How well do first-principles methods describe D023-ZrGa3 (I4/mmm)?

Lattice constant c
- expt.: 17.461 Å (tetragonal)
- expt.: 17.439 Å (D023)
- calculated, PBEsol: 17.32 Å
- calculated, r²SCAN: 17.44 Å
- calculated, PBE: 17.57 Å

Lattice constant a
- expt.: 3.965 Å (tetragonal)
- expt.: 3.96 Å (D023)
- calculated, PBEsol: 3.93 Å
- calculated, PBE: 3.99 Å
- calculated, r²SCAN: 3.953 Å